r2SCAN meta-GGA gives NbN (Fm-3m) (in hydrostatic tension) (remark: in r2SCAN the structure is unstable, or nearly so, even before it's strained) a three times the bulk modulus (3B) of 969 GPa.